First-principles data

Task: estimate the BEEF-vdW on rev-vdW-DF2 geometries result for an ordered monolayer of the amine C18H39N (R-NH2 → RNH2*, R = octadecyl) on pristine (10-10) face of GaN (packing density 2.43 molecules/nm², 2 per supercell) (remark: not checked against measurements; protons moved, so the layer isn't quite the equation's product).
Answer: average reaction energy per adsorbate (uncoated surface and gas as reference, negative = favourable) -2.86 eV

Q: What does r²SCAN+rVV10 on rev-vdW-DF2 geometries give for an ordered monolayer of the carboxylic acid C7HF5O2 (R-COOH → RCOO* + ½ H2, R = pentafluorophenyl) on bare Cu(100) surface (packing density 2.63 molecules/nm², 1 per supercell) (remark: not checked against measurements)?
A: The average reaction energy per adsorbate (uncoated surface and gas as reference, negative = favourable) is -1.73 eV and the work function of the surface without the monolayer is 4.67 eV.

Task: estimate the rev-vdW-DF2 result for an ordered monolayer of the thiol C10H5F17S (R-SH → RS* + ½ H2, R = 1H,1H,2H,2H-perfluorodecyl) on pristine (100) face of ZrN (packing density 2.73 molecules/nm², 2 per supercell) (remark: not checked against measurements).
Answer: average reaction energy per adsorbate (uncoated surface and gas as reference, negative = favourable) -2.61 eV, areal reaction energy ΔE/A (uncoated surface and gas as reference, ΔE < 0 favorable) -7.1 eV/nm² and work function of the surface without the monolayer 2.73 eV

Task: estimate the optB88-vdW on rev-vdW-DF2 geometries result for an ordered monolayer of the thiol C11H25NS (R-SH → RS* + ½ H2, R = 11-aminoundecyl) on bare Rh(111) surface (packing density 4.6 molecules/nm², 2 per supercell) (remark: not checked against measurements).
Answer: average reaction energy per adsorbate (uncoated surface and gas as reference, negative = favourable) -3.17 eV